DFT results

When orthorhombic TiVFe in Cmcm is calculated with r²SCAN, the ω$_{p}$ is 4.01 eV, the square root of the mean-square Fermi velocity is 3.79 ×10⁵ m/s, the ρ$_{0λ}$ product is 12.1 ×10⁻¹⁶ Ω m², the lowest plasma frequency ω$_{p}$ is 2.94 eV, the largest principal plasma frequency is 4.46 eV and the resistivity × MFP along the best axis is 9.95 ×10⁻¹⁶ Ω m². We ran r²SCAN on tetragonal FeCoIr$_{2}$ in I$\bar{4}$m2 and found that its ρλ along the worst axis is 10.2 ×10⁻¹⁶ Ω m² and its degree of transport spin polarisation is -6 %. When the Mössbauer hyperfine parameters of 119Sn in monoclinic Ca$_{2}$Ir$_{2}$Sn in C2/c is calculated with r²SCAN, the δ$_{IS}$ (Sn, rel. to CaSnO$_{3}$ or SnO$_{2}$) is 1.68 mm/s, the QS(Sn) is 1.47 mm/s, the principal EFG component V$_{zz}$ at the Sn site is -17.6 ×10²¹ V/m² and the asymmetry parameter of the electric field gradient at Sn is 0.24. When monoclinic Mg$_{2}$IrZn$_{2}$ in C2/c is calculated with r²SCAN, the ρλ along the worst axis is 23.9 ×10⁻¹⁶ Ω m².